Simulation summary

| Crystal | Space group | Case | experimental value | Functional | Remark | Result |
|---|---|---|---|---|---|---|
| SbVCl4I4 | Pmmm | +4.5% shear strain between [100] and [001] | - | LDA | - | average DOS within approximately ±0.2 eV of the Fermi level 0.462 states/eV per atom; spin polarization near the Fermi level 44.74 %; max. atomic spin moment m_s 0.823 μB; elastic strain energy 3.531 meV/atom; shear stress 0.888 GPa |
| Al₃Cu₃Ni₂ | No. 12 | - | - | vdW-DF-cx | - | average DOS within approximately ±0.2 eV of the Fermi level 0.343 states/eV per atom |
| V3Mn3Sn2 | Pm | - | - | LDA | - | average DOS within approximately ±0.2 eV of the Fermi level 1.000 states/eV per atom; spin polarization near the Fermi level 5.69 %; max. atomic spin moment m_s 1.331 μB |
| Co₃GeNiSi | No. 156 | - | - | PBEsol | - | average DOS within approximately ±0.2 eV of the Fermi level 0.794 states/eV per atom; spin polarization near the Fermi level -9.19 %; max. atomic spin moment m_s 0.408 μB |
| NiAs-type chromium monotelluride | No. 194 | - | ordered moment 2.45 μB (NiAs type, for Cr) | AM05 | not the ground state | average DOS within approximately ±0.2 eV of the Fermi level 1.217 states/eV per atom; max. atomic spin moment m_s 3.277 μB |
| fluorite-type lutetium dihydride | No. 225 | - | - | PBEsol | - | average DOS within approximately ±0.2 eV of the Fermi level 0.192 states/eV per atom; mean carrier speed at the Fermi energy 7.195 10⁵ m/s; intraband plasma frequency ω_p (isotropic average) 5.130 eV; orientation-averaged ρλ product 13.74 10⁻¹⁶ Ω m² |
| titanium | No. 191 | at a pressure of 3 GPa | - | vdW-DF | - | average DOS within approximately ±0.2 eV of the Fermi level 1.004 states/eV per atom |
| rock-salt InSb | Fm-3m | +1% uniaxial strain along [111] | - | r2SCAN | doubtful: the k-mesh, or the interpolation on it, may be too coarse | average DOS within approximately ±0.2 eV of the Fermi level 0.606 states/eV per atom; mean carrier speed at the Fermi energy 9.752 10⁵ m/s |